Simulation summary

LDA gives TaCl3Br (C2/m) a wavenumber of the lowest-lying optical phonon at the Brillouin zone centre (negative if imaginary) of 51.29 cm⁻¹.
r2SCAN predicts that Pb2NiBa (Cmcm) has a wavenumber of the lowest-lying optical phonon at the Brillouin zone centre (negative if imaginary) of 27.45 cm⁻¹.
PET-OMat-S (machine-learned potential) gives Mo2S2SeTe (P21/m) (remark: doubtful: it relaxed to a cell whose proportions differ from the given one's by over 8%) a wavenumber of the lowest-lying optical phonon at the Brillouin zone centre (negative if imaginary) of 49.58 cm⁻¹.
HSE06 gives MgZrCd (P4/nmm) a wavenumber of the lowest-lying optical phonon at the Brillouin zone centre (negative if imaginary) of 64.59 cm⁻¹.
PET-OMat-S (machine-learned potential) predicts that AgPdPt2Mg4 (R-3m) has a wavenumber of the lowest-lying optical phonon at the Brillouin zone centre (negative if imaginary) of 66.12 cm⁻¹.
PET-OMat-S (machine-learned potential) gives MgPb4Se2Te3 (I4mm) a wavenumber of the lowest-lying optical phonon at the Brillouin zone centre (negative if imaginary) of -34.92 cm⁻¹.
HSE06 gives ZrLa2O2 (I4/mmm) a wavenumber of the lowest-lying optical phonon at the Brillouin zone centre (negative if imaginary) of 59.36 cm⁻¹.
rVV10 gives COS (R3m) (at a pressure of 2 GPa) a wavenumber of the lowest-lying optical phonon at the Brillouin zone centre (negative if imaginary) of 141.3 cm⁻¹.
PBEsol predicts that MnCrTa2 (Fm-3m) has a wavenumber of the lowest-lying optical phonon at the Brillouin zone centre (negative if imaginary) of 177.1 cm⁻¹.
PBEsol predicts that GaBN2 (R3m) has a wavenumber of the lowest-lying optical phonon at the Brillouin zone centre (negative if imaginary) of 260.2 cm⁻¹.
GFN1-xTB (tight binding) predicts that CoPtNi2Si4 (Pm) (remark: doubtful: it relaxed to a cell whose proportions differ from the given one's by over 8%) has a wavenumber of the lowest-lying optical phonon at the Brillouin zone centre (negative if imaginary) of 82.31 cm⁻¹.
PBEsol gives Co5B2 (Cmmm) a wavenumber of the lowest-lying optical phonon at the Brillouin zone centre (negative if imaginary) of 133.9 cm⁻¹.
SevenNet-0 (machine-learned potential) predicts that Rh3Co4Ni (Pmm2) has a wavenumber of the lowest-lying optical phonon at the Brillouin zone centre (negative if imaginary) of 64.03 cm⁻¹.
PET-OMat-S (machine-learned potential) gives Al2Mo (I4/mmm) a wavenumber of the lowest-lying optical phonon at the Brillouin zone centre (negative if imaginary) of 242.5 cm⁻¹.
PBEsol predicts that Mn2LaBaS5 (P4/mmm) has a wavenumber of the lowest-lying optical phonon at the Brillouin zone centre (negative if imaginary) of 46.01 cm⁻¹.
HSE06+D3(BJ) predicts that C26H10F4S4 (P2_1/c) (at a pressure of 0.5 GPa) has a wavenumber of the lowest-lying optical phonon at the Brillouin zone centre (negative if imaginary) of 21.71 cm⁻¹.
PET-MAD-S 1.6 (machine-learned potential) gives Sc3IrRhGa (I4/mmm) a wavenumber of the lowest-lying optical phonon at the Brillouin zone centre (negative if imaginary) of 78.94 cm⁻¹.
PET-OMat-S (machine-learned potential) predicts that PdCoMn2 (P4/mmm) has a wavenumber of the lowest-lying optical phonon at the Brillouin zone centre (negative if imaginary) of 118.5 cm⁻¹.
PBEsol gives La3Al15Ti5O37 (Cc) a wavenumber of the lowest-lying optical phonon at the Brillouin zone centre (negative if imaginary) of 56.53 cm⁻¹.
SevenNet-0 (machine-learned potential) gives Ag5Au4 (I4/mmm) a wavenumber of the lowest-lying optical phonon at the Brillouin zone centre (negative if imaginary) of 55.47 cm⁻¹.
PET-OMat-S (machine-learned potential) predicts that TiIrCuAl5 (P3m1) has a wavenumber of the lowest-lying optical phonon at the Brillouin zone centre (negative if imaginary) of 85.75 cm⁻¹.
PET-OMat-S (machine-learned potential) gives Mo4Ta2C3 (Cm) a wavenumber of the lowest-lying optical phonon at the Brillouin zone centre (negative if imaginary) of 124.4 cm⁻¹.
PET-OMat-S (machine-learned potential) gives Fe4ReV (F-43m) a wavenumber of the lowest-lying optical phonon at the Brillouin zone centre (negative if imaginary) of 79.92 cm⁻¹.
MACE-MPA-0 (machine-learned potential) gives PdPtZr2 (P2_1/m) a wavenumber of the lowest-lying optical phonon at the Brillouin zone centre (negative if imaginary) of 50.69 cm⁻¹.
rev-vdW-DF2 predicts that GaAuSe2 (R-3m) has a wavenumber of the lowest-lying optical phonon at the Brillouin zone centre (negative if imaginary) of 42.42 cm⁻¹.
HSE06 predicts that Co2Al2Si (P-3m1) has a wavenumber of the lowest-lying optical phonon at the Brillouin zone centre (negative if imaginary) of 242.2 cm⁻¹.
PBEsol gives Ga6Cs (Pm-3m) a wavenumber of the lowest-lying optical phonon at the Brillouin zone centre (negative if imaginary) of 28.71 cm⁻¹.
Stillinger-Weber (force field) gives Hg2Cd2Te3S (P1) a wavenumber of the lowest-lying optical phonon at the Brillouin zone centre (negative if imaginary) of 62.19 cm⁻¹.
MACE-MPA-0 (machine-learned potential) predicts that Al2MnGe (P6_3/mmc) has a wavenumber of the lowest-lying optical phonon at the Brillouin zone centre (negative if imaginary) of 96.48 cm⁻¹.
MACE-MPA-0 (machine-learned potential) predicts that Ir2V3Ti3 (R32) has a wavenumber of the lowest-lying optical phonon at the Brillouin zone centre (negative if imaginary) of 75.97 cm⁻¹.
r2SCAN gives MoSiC2 (P-4m2) (at a pressure of 7.5 GPa) a wavenumber of the lowest-lying optical phonon at the Brillouin zone centre (negative if imaginary) of 206.5 cm⁻¹.
EAM (force field) predicts that Fe2PtNi3 (R-3m) has a wavenumber of the lowest-lying optical phonon at the Brillouin zone centre (negative if imaginary) of 74.43 cm⁻¹.